Calculated properties

| formula | space group | system | theory | remark | E_form [eV/atom] |
|---|---|---|---|---|---|
| L10 ZnPt | P4/mmm | - | RPBE | - | -0.6 |
| WHfGeSiO₈ | P1̄ | - | DFT-LDA | - | -2.8 |
| ZrHfSe₃Te | P2₁/m | - | GGA-PBE | doubtful: it includes the strain energy of another functional's geometry | -1.2 |
| TiZrN₂ | Cm | - | LAK | doubtful: it includes the strain energy of another functional's geometry | -1.8 |
| CoZn₄MgO₆ | P3m1 | - | GGA-PBE | not the ground state | -1.5 |
| In₃P₂As | Cm | Cm site ordering, fraction of unlike pairs = 39% | GGA-PBEsol | - | -0.2 |
| TiSiC2 | P3m1 | - | rev-vdW-DF2 | - | -0.2 |
| PbBaF₂Br₂ | R3̄m | - | GGA-PBE | - | -2.1 |
| Pb2HfTiO6 | P4mm | - | rSCAN | doubtful: it includes the strain energy of another functional's geometry | -2.7 |
| Ni₃Ge₂ | P6̄m2 | - | GGA-PBEsol | - | -0.3 |
| SnSi₄C₅ | P3m1 | - | PET-MAD-S 1.6 (machine-learned potential) | - | 0.0 |
| MnCuTe₂ | R3̄m | - | LAK | doubtful: it includes the strain energy of another functional's geometry | -0.2 |